Calculated properties

one-shot HSE06 on r2SCAN+rVV10 orbitals and geometries run on free-standing (210) slab of antipolar orthorhombic (Pbca) HfO2 with 7 cation layers, pristine surface, indexed using lattice parameters 10.0, 5.2 and 5.0 Å (remark: this method missed its lab check; the k-mesh can miss a band edge) finished: ionization energy from the bulk VBM at the surface with the higher vacuum level = 7.26 eV, bulk-based ionization potential (IP) of the surface with lower E_vac = 7.15 eV
r2SCAN+rVV10//rev-vdW-DF2 run on SiHCl adsorbed on the (111) facet of CoSi2 with Si as the terminating layer (remark: the same calculation in rev-vdW-DF2 missed its lab check; some starts fell apart, so it may be short-lived) finished: E_form (ref. SiH4(g), HCl(g), H2(g)) = -1.90 eV
transition-state theory on optB88-vdW//r2SCAN+rVV10 run on Si(100)-(2×1), with one OH and one H on each dimer, and every OH on the same side of the row, reaction OH* + aniline → NHPh* + H2O, 1.18 nm² cell, gas at 10 Pa (remark: r2SCAN+rVV10 missed its lab check on sticking probabilities; with estimated vibrations) finished: Arrhenius activation energy of the reaction from the adsorbed state at 250 °C = 1.46 eV, log10[k(250 °C)/s⁻¹] for the adsorbed precursor state reacting = -2.0, log10(k_−1/s⁻¹) for the reverse step at 250 °C = 2.6, lg of the reactive collision probability at the surface at 250 °C = -12.4
r²SCAN run on O vacancy in low-density a-InGaZnO4 (density 4.75 g/cm³), O bonded to In ×2, Ga ×1 and Zn ×1, mean of such sites (remark: a learned potential made the glass; not checked against measurements) finished: energy relative to the average O site, charge +2 = 0.02 eV